First-principles data

We ran r²SCAN on an O atom (bonded to 2 In and 1 Ga; 3.03 Å from the defect) at interstitial H (charge -1; as a hydroxyl; nearest metals Zn at 2.4 Å, Ga at 2.6 Å, In at 2.6 Å, In at 2.7 Å and Ga at 2.9 Å) in low-density non-crystalline InGaZnO4 (mass density 5.24 g/cm³) (remark: such values missed their lab check; a learned potential made the glass; metals trap two of the electrons, and in HSE06 such forms are almost never as stable as charge +1) and found that its quadrupole coupling C_Q of ¹⁷O is 4.41 MHz and its field-gradient asymmetry η is 0.32.